1. wurtzite GaN (space group P63mc), B on Ga's site next to interstitial N, charge +2, Cs symmetry, local vibrational mode: the 7th highest of 11, mostly of atoms other than the defect's N and B, in a phonon gap: DFT-r2SCAN (remark: its lab check passed, but had no case like this) change in harmonic wavenumber when the defect's boron-11 atom is replaced by boron-10 0.5 cm-1, isotopic shift in harmonic frequency on replacing ¹⁴N with ¹⁵N at a site 1.47 Å from the defect's B -8.9 cm-1